r2SCAN predicts that Sr<sub>2</sub>AgAl<sub>4</sub>Si<sub>3</sub> (#115) has a reflectance (450 nm) of 56 %, a reflectance (550 nm) of 54 %, a reflectance (633 nm) of 55 % and a reflectance (650 nm) of 56 %.